When the band of the O-H stretch of hydrogen-bonded OH bonded to Si (the lower in wavenumber of 2 such; one mode per cell) at the reacting site after the step O-SiMe3* + SiH2(NEt2)2 → O-SiH2(NEt2)* + SiMe3(NEt2) (earlier: SiMe3(NMe2) binds at O-H and loses NMe2 as HNMe2) on α-cristobalite SiO2(101) with 4.9 single silanols per nm² (1.6 nm² cell) is calculated with rev-vdW-DF2 (remark: the product may have lower forms), the mean bond distance of the stretching bonds is 1.019 Å.